DFT results

Sc2HfTiRu2Co2 (P4mm), 1 + 1 superlattice by SevenNet-l3i5 (machine-learned potential) => G_VRH 40.25 GPa, E_Hill 111.5 GPa, elastic constant C11 254.9 GPa, elastic constant C12 123.4 GPa, elastic constant C13 119.9 GPa, elastic constant C33 227.9 GPa
In2NbVO8 (Amm2), 1 + 1 superlattice by LAK => me* 2.89 mₑ
intermetallic CrRh5 (No. 123) by r²SCAN => a-axis length 2.669 Å, c-axis lattice parameter 11.27 Å, volumetric mass density 11.72 g cm⁻³, average nearest-neighbor distance ⟨dNN⟩ 2.617 Å, average bond length from Rh to its 12 closest atoms 2.679 Å
intermetallic NbAl (No. 141) by PET-OMat-S (machine-learned potential) => formation energy -0.2 eV/atom
Y3ZrIr2Rh2 (P4mm), 2 + 2 superlattice by GGA-PBEsol => average volume per atom 19 Å³/atom
PrSCl (P4/nmm) by GGA-PBEsol => largest atomic spin magnetic moment 1.924 Bohr magnetons
α-PbO2-type tin dioxide (No. 60) by SCAN+rVV10 => strong optical absorption onset E_onset at 10 μm⁻¹ 4.013 eV, optical reflectivity at a wavelength of 589 nm 13.37 %, refractive index at 589 nm 2.151, extinction coefficient κ (λ = 589 nm) 0.053, refractive index at 193 nm 2.267, extinction coefficient κ (λ = 193 nm) 0.644; vs measured: SnO2 (P42/mnm): refractive index 1.997 (at 589 nm)
LaYAg2 (Fm-3m) by HSE (remark: doubtful: it includes the strain energy of another functional's geometry) => formation energy -0.3 eV/atom